{"compound": "CaIr4Bi12", "space_group": "Im-3", "system": "193Ir Mössbauer spectrum", "method": "r2SCAN+rVV10", "QS(Ir) [mm/s]": 0.17, "principal EFG component Vzz at the Ir site [×10²¹ V/m²]": 1.08, "Ir-site field-gradient asymmetry parameter": 0.00}
{"compound": "Ba2Sn3O8", "space_group": "C2/m", "system": "Ba on Sn's site, site 4h at 0 0.26 0.5", "method": "r2SCAN with HSE06 band edges", "remark": "further charges may be stable", "emission FWHM at 300 K for electron capture in charge state -1 [eV]": 0.67}